DFT results

## AlSiSe (R$\bar{3}$m), on the lattice of AlSiS
DD-PBE0 results
computed band gap E$_g$: 1.5 eV

## Ti$_2$RuSi$_2$ (Immm), -0.8% biaxial strain in the (001) plane
HSE results
remark: without LO-TO splitting
highest-frequency Γ mode without LO–TO splitting: 539 cm^-1

## Mo$_3$Ni (Pm$\bar{3}$n)
PET-OMat-S (machine-learned potential) results
compression modulus: 238 GPa

## TaRu5 (Cmmm)
r²SCAN+rVV10 results
DOS within ~0.2 eV of E$_F$: 0.931 states/eV per atom